DFT results

1. zinc-blende indium phosphide, tellurium-on-phosphorus substitution (Te(P)): DFT-HSE06 distance from the Te atom to its nearest neighbour, In (charge +1) 2.81 Å, displacement of the Te atom from the lattice site (charge +1) 0.01 Å